Simulation summary

According to PBE, SnPbSe2 (P4/mmm) has a ΔE_mix vs. Fm-3m PbSe and Fm-3m SnSe of 6.740 meV per atom. According to WC, W substituting for Nb in NbMoCN (P3m1) (1 in 9) (remark: doubtful: it includes the strain energy of another functional's geometry) has an energy of substitution of 0.7 eV. At the PBE level, the (11-20) surface of EuCuO2 (R-3m, #166) (film 3.7 angstroms in thickness) shows an average distance from each atom to its closest neighbor of 1.895 angstrom, a distance between the top and bottom atomic planes of the slab of 1.812 angstrom and a separation of the closest pair of atoms of 1.784 angstrom. According to PBEsol, Sc3Al2N5 (Immm, #71) has a formation energy per atom of -1.7 eV per atom. At the LDA level, Y3ScCu4 (Im-3m, #229) shows a cell volume per atom of 18 Å³/atom. According to WC, Bi3GaO6 (R3) has a m_e* of 1.16 m_e. According to r2SCAN, a neutral C vacancy (next to 6 Ta) in Ta2NbC3 (P-3m1) (24-atom cell) has an average outward relaxation of the first-neighbor shell around the defect of 0.021 angstrom and a maximum host-atom displacement of 0.039 angstrom. According to SevenNet-0 (machine-learned potential), NaLiZn3Te4 (P-43m, #215) has a formation energy per atom of -0.6 eV per atom. At the PBE level, the (001) surface of HfNb2CN2 (Immm, #71) (film 14.1 angstroms in thickness) shows a density of states within about 0.2 eV of the Fermi energy of 0.371 states/eV per atom. At the vdW-DF-C09 level, the (0001) surface of β-silicon nitride (film 5.8 angstroms in thickness) (remark: doubtful: it includes the strain energy of another functional's geometry) shows a γ_surf of 3.1 J m-2. In experiments on Si3N4 (phase not stated), the mean surface energy is 1.8 J/m² (powder, clean, not oxidised). According to PET-OMAD-S (machine-learned potential), the neutral N vacancy (next to 6 Zr) in Hf2Zr2N3 (R3m, #160) (28-atom supercell, elemental reference states) has a defect formation energy of 4.0 eV. According to PBE, the (100) surface of RuCoSi2 (P2_1, #4) (film 13.7 angstroms in thickness) has a net magnetization of 0.1 Bohr magnetons per atom.